Simulation summary

Crystal & Case & Functional & Remark & Result \\
\hline
Co–Cd pair (neutral atoms, isolated) & lowest electronic state found, head-on collision, vs. center-of-mass energy & scalar-relativistic LDA & not checked against measurements & distance of closest approach r0 at E = 1000 eV 0.609 Å; distance of closest approach r0 at E = 3000 eV 0.437 Å \\
Sr–Xe pair (neutral atoms, isolated) & lowest electronic state found, head-on collision, vs. center-of-mass energy & scalar-relativistic MP2 & not checked against measurements & distance of closest approach r0 at E = 1000 eV 0.706 Å; distance of closest approach r0 at E = 3000 eV 0.4969 Å \\
V–In pair (neutral atoms, isolated) & lowest electronic state found, head-on collision, vs. center-of-mass energy & scalar-relativistic CCSD(T) & not checked against measurements & distance of closest approach r0 at E = 3000 eV 0.4226 Å \\
P–V pair (neutral atoms, isolated) & lowest electronic state found, head-on collision, vs. center-of-mass energy & scalar-relativistic r2SCAN & not checked against measurements & distance of closest approach r0 at E = 300 eV 0.688 Å; distance of closest approach r0 at E = 1000 eV 0.4503 Å; distance of closest approach r0 at E = 3000 eV 0.2954 Å \\
an isolated pair of neutral N and Pb atoms & lowest electronic state found, head-on collision, by centre-of-mass energy & scalar-relativistic LDA & not checked against measurements; lacks spin-orbit coupling, which matters here & distance of closest approach r0 at E = 1 eV 1.508 Å; distance of closest approach r0 at E = 3 eV 1.454 Å; distance of closest approach r0 at E = 10 eV 1.333 Å; distance of closest approach r0 at E = 30 eV 1.159 Å; distance of closest approach r0 at E = 100 eV 0.920 Å \\
Ru–Cd pair (neutral atoms, isolated) & lowest electronic state found, head-on collision, vs. center-of-mass energy & scalar-relativistic ωB97M-V & not checked against measurements & distance of closest approach r0 at E = 1 eV 2.148 Å; distance of closest approach r0 at E = 3 eV 1.982 Å; distance of closest approach r0 at E = 10 eV 1.742 Å; distance of closest approach r0 at E = 30 eV 1.480 Å; distance of closest approach r0 at E = 100 eV 1.190 Å; distance of closest approach r0 at E = 300 eV 0.934 Å \\
O–Mo pair (neutral atoms, isolated) & lowest electronic state found, head-on collision, vs. center-of-mass energy & scalar-relativistic r2SCAN & not checked against measurements & distance of closest approach r0 at E = 1000 eV 0.4371 Å; distance of closest approach r0 at E = 3000 eV 0.2853 Å \\
Sr–Pt pair (neutral atoms, isolated) & lowest electronic state found, head-on collision, vs. center-of-mass energy & scalar-relativistic PBE0 & not checked against measurements & distance of closest approach r0 at E = 300 eV 0.952 Å; distance of closest approach r0 at E = 1000 eV 0.712 Å; distance of closest approach r0 at E = 3000 eV 0.521 Å \\
Rb–Zr pair (neutral atoms, isolated) & lowest electronic state found, head-on collision, vs. center-of-mass energy & scalar-relativistic ωB97M-V & not checked against measurements & distance of closest approach r0 at E = 1 eV 2.375 Å; distance of closest approach r0 at E = 3 eV 2.110 Å; distance of closest approach r0 at E = 10 eV 1.801 Å; distance of closest approach r0 at E = 30 eV 1.505 Å; distance of closest approach r0 at E = 100 eV 1.183 Å; distance of closest approach r0 at E = 300 eV 0.904 Å \\
Ar–Ni pair (neutral atoms, isolated) & lowest electronic state found, head-on collision, vs. center-of-mass energy & scalar-relativistic Hartree-Fock & not checked against measurements & distance of closest approach r0 at E = 1 eV 2.441 Å; distance of closest approach r0 at E = 3 eV 1.950 Å; distance of closest approach r0 at E = 10 eV 1.536 Å; distance of closest approach r0 at E = 30 eV 1.219 Å; distance of closest approach r0 at E = 100 eV 0.912 Å; distance of closest approach r0 at E = 300 eV 0.695 Å \\
O–Ga pair (neutral atoms, isolated) & lowest electronic state found, head-on collision, vs. center-of-mass energy & scalar-relativistic MP2 & not checked against measurements & distance of closest approach r0 at E = 1 eV 1.288 Å; distance of closest approach r0 at E = 3 eV 1.247 Å; distance of closest approach r0 at E = 10 eV 1.149 Å; distance of closest approach r0 at E = 30 eV 1.003 Å; distance of closest approach r0 at E = 100 eV 0.788 Å; distance of closest approach r0 at E = 300 eV 0.579 Å \\
As–Sn pair (neutral atoms, isolated) & lowest electronic state found, head-on collision, vs. center-of-mass energy & scalar-relativistic ωB97M-V & not checked against measurements & distance of closest approach r0 at E = 1000 eV 0.656 Å; distance of closest approach r0 at E = 3000 eV 0.4663 Å \\
Zn–Lu pair (neutral atoms, isolated) & lowest electronic state found, head-on collision, vs. center-of-mass energy & scalar-relativistic MP2 & not checked against measurements & distance of closest approach r0 at E = 1 eV 2.263 Å; distance of closest approach r0 at E = 10 eV 1.657 Å; distance of closest approach r0 at E = 30 eV 1.368 Å; distance of closest approach r0 at E = 100 eV 1.092 Å \\
O–Ca pair (neutral atoms, isolated) & lowest electronic state found, head-on collision, vs. center-of-mass energy & scalar-relativistic MP2 & not checked against measurements; less sure, as one determinant describes the pair poorly & distance of closest approach r0 at E = 100 eV 0.747 Å \\
Li–Rh pair (neutral atoms, isolated) & lowest electronic state found, head-on collision, vs. center-of-mass energy & scalar-relativistic Hartree-Fock & not checked against measurements & distance of closest approach r0 at E = 1000 eV 0.3217 Å; distance of closest approach r0 at E = 3000 eV 0.1882 Å \\
N–S pair (neutral atoms, isolated) & lowest electronic state found, head-on collision, vs. center-of-mass energy & scalar-relativistic MP2 & not checked against measurements & distance of closest approach r0 at E = 1 eV 1.166 Å; distance of closest approach r0 at E = 3 eV 1.132 Å; distance of closest approach r0 at E = 10 eV 1.048 Å; distance of closest approach r0 at E = 30 eV 0.921 Å; distance of closest approach r0 at E = 100 eV 0.731 Å; distance of closest approach r0 at E = 300 eV 0.505 Å \\